Calculated properties

| Compound | Space group | System | Theory | Result | experimental value |
|---|---|---|---|---|---|
| WHfS2Te2 | P-6m2, No. 187 | ε_biax = +0.5% in the (0001) plane | rev-vdW-DF2 | lattice constant a 3.540 Å; lattice parameter c 13.03 Å; ρ 8.003 g/cm3; average nearest-neighbor distance ⟨dNN⟩ 2.655 Å; min. Hf–1NN distance 2.571 Å; largest Hf–ligand distance in the first coordination shell 2.571 Å | - |
| Ti3Al | P6_3/mmc, No. 194 | - | PBEsol | lattice constant a 5.683 Å; lattice parameter c 4.601 Å; ρ 4.402 g/cm3; average nearest-neighbor distance ⟨dNN⟩ 2.793 Å; min. Ti–1NN distance 2.788 Å; largest Ti–ligand distance in the first coordination shell 2.894 Å | a = 5.77, c = 4.64 Å (DO19), density = 4.23 g/cm³ (DO19) |
| ordered PtSi0.25Ge0.75 | Pm, No. 6 | - | r2SCAN | lattice constant a 5.754 Å; b-axis lattice constant 3.671 Å; lattice parameter c 6.101 Å; ρ 13.22 g/cm3; average nearest-neighbor distance ⟨dNN⟩ 2.463 Å; ∠(a, c) of the conventional cell 90.18 degrees | - |
| ordered Ga0.5Al1.5O3 | R3, No. 146 | ε_biax = -0.75% in the (11-20) plane | PBEsol | lattice constant a 4.811 Å; lattice parameter c 13.02 Å; ρ 4.678 g/cm3; average nearest-neighbor distance ⟨dNN⟩ 1.865 Å; min. Al–1NN distance 1.856 Å; largest Al–ligand distance in the first coordination shell 1.982 Å | - |
| Sc2LaAlO6 | R3 | at 6 GPa | PBE | lattice constant a 5.368 Å; lattice parameter c 14.21 Å; ρ 4.941 g/cm3; average nearest-neighbor distance ⟨dNN⟩ 2.013 Å; min. Al–1NN distance 1.942 Å; largest Al–ligand distance in the first coordination shell 1.999 Å | - |
| ordered W0.5Mo0.5SeTe | P2_1/m, No. 11 | ε_biax = +1.6% in the (001) plane | PBE+D3(BJ) | lattice constant a 6.189 Å; b-axis lattice constant 3.417 Å; lattice parameter c 13.17 Å; ρ 8.324 g/cm3; average nearest-neighbor distance ⟨dNN⟩ 2.631 Å; min. Se–1NN distance 2.523 Å | - |
| CoPd | Pmmn, No. 59 | - | PBEsol | lattice constant a 2.637 Å; b-axis lattice constant 3.545 Å; lattice parameter c 5.425 Å; ρ 10.83 g/cm3; average nearest-neighbor distance ⟨dNN⟩ 2.499 Å; min. Co–1NN distance 2.488 Å | - |
| CuAgCl2 | P-4m2, No. 115 | under an applied pressure of 4 GPa | PBEsol | lattice constant a 3.516 Å; lattice parameter c 6.374 Å; ρ 5.106 g/cm3; average nearest-neighbor distance ⟨dNN⟩ 2.310 Å; min. Cl–1NN distance 2.242 Å; largest Cl–ligand distance in the first coordination shell 2.513 Å | - |